Simulation summary

amorphous InGaZnO4 cooled from the melt at 270 K/ps, Ga atom (bonded to 6 O; 3.51 Å from the defect) at an O vacancy holding one H (charge +1; as H on metal; the missing O was bonded to 2 In and 2 Zn; nearest metals Zn at 1.8 Å, Zn at 1.8 Å, In at 2.6 Å, In at 2.7 Å and Ga at 2.8 Å) by HSE06 on r2SCAN geometries (remark: such values missed their lab check; a learned potential made the glass; the sign means little, as η is near 1) => ⁷¹Ga quadrupole coupling C_Q (eQV_zz/h) 8.8 MHz